First-principles data

We ran DFT-PBEsol on HfZrO4 in Pc and found that its alloy formation enthalpy from the Pca21 parent compounds ZrO2 and HfO2 is 0.135 meV/atom.